{"formula": "zirconium cobalt arsenide (ZrCoAs)", "sg": "F-43m", "xc": "PBEsol", "total (electronic + ionic) dielectric constant": 26.6}
{"formula": "Al2AsSb", "sg": "P-4m2", "xc": "PBEsol", "remark": "doubtful", "total (electronic + ionic) dielectric constant": 13.0}
{"formula": "B2NP", "sg": "Pmc21", "xc": "PBEsol", "remark": "doubtful", "total (electronic + ionic) dielectric constant": 11.2}
{"formula": "F3H5Mg4", "sg": "Imm2", "xc": "PBEsol", "total (electronic + ionic) dielectric constant": 8.0}
{"formula": "copper aluminum rhodium oxide (Cu3Al2RhO6)", "sg": "C2/m", "xc": "PBEsol", "total (electronic + ionic) dielectric constant": 10.2}
{"formula": "yttrium scandium aluminum nitride (YScAl2N4)", "sg": "R-3m", "xc": "PBEsol", "total (electronic + ionic) dielectric constant": 34.4}
{"formula": "cubic CdS", "sg": "F-43m", "case": "+1.5% biaxial strain in the (001) plane", "xc": "PBEsol", "remark": "doubtful", "total (electronic + ionic) dielectric constant": 10.0, "lab value": "unstrained CdS (hexagonal, P63mc): static permittivity 10 (at 1 MHz)"}
{"formula": "cadmium zinc sulfide (CdZn2S3)", "sg": "I-4m2", "xc": "PBEsol", "total (electronic + ionic) dielectric constant": 9.4}
{"formula": "barium lead fluoride (BaPb3F8)", "sg": "Pm-3m", "xc": "PBEsol", "remark": "doubtful", "total (electronic + ionic) dielectric constant": 29.5}
{"formula": "Mg4H3F5", "sg": "Imm2", "xc": "PBEsol", "total (electronic + ionic) dielectric constant": 6.8}
{"formula": "aluminum gallium nitride (Al2GaN3)", "sg": "I4/mmm", "xc": "PBEsol", "total (electronic + ionic) dielectric constant": 24.3}
{"formula": "Cu3TaSe4", "sg": "P-43m", "case": "on the lattice of Cu3VSe4", "xc": "PBEsol", "total (electronic + ionic) dielectric constant": 8.1}